crystal	space group	system	theory	electronic density of states near the Fermi level (within about 0.4 eV) [states/eV per atom]	energy difference ΔE with respect to the unstrained lattice [meV/atom]	mean biaxial stress (tension positive) [GPa]
WNb₂ReS₈	Pmm2	-3% biaxial strain in the (001) plane, other dimensions held	rev-vdW-DF2	0.281	17.79	-5.362